[r2SCAN+rVV10] the (010) surface of antipolar orthorhombic (Pbca) ZrO2, long axis a, with water at a chemical potential of -1.0 eV from a free molecule's energy at 0 K, lowest termination found (remark: not checked against measurements): water coverage = 3.9 H2O per nm²
[r2SCAN+rVV10] the (010) surface of monoclinic (P21/c) HfO2, with water at a chemical potential of -1.0 eV from a free molecule's energy at 0 K, lowest termination found (remark: not checked against measurements): water coverage = 7.6 H2O per nm²